Ca2P2PdZn (#187) by rVV10 → V/N 20.6 Å3/atom
InSc2Se (#166) by BLYP → density of states within about 0.2 eV of the Fermi energy 0.590 states/eV per atom, Fermi-surface average of vF 3.619 10⁵ m/s
HgNa2SSe3Sn (#1) by DFT (r2SCAN) → longitudinal wave speed cL in a polycrystal 2.855 km s⁻¹, polycrystalline transverse sound velocity 1.262 km s⁻¹, Debye temperature from elastic constants 136.7 K
wolframite InO4Ta, -1% biaxial strain in the (001) plane by revTPSS → calculated minimum direct band gap 4.050 eV
MoN2Si (#156), on the lattice of MoAlN2 by DFT (r2SCAN) → density of states within about 0.2 eV of the Fermi energy 0.168 states/eV per atom, Fermi-surface average of vF 1.316 10⁵ m/s
Cl3Cs2IPb (#107) by hybrid DFT (HSE06) → calculated bandgap energy 3.32 eV
Cu4HfLi (#216) by PET-OMAD-S (machine-learned potential) → V/N 13.4 Å3/atom
BaMgOS (P63mc) by DFT (PBEsol) → bulk modulus B0 59 GPa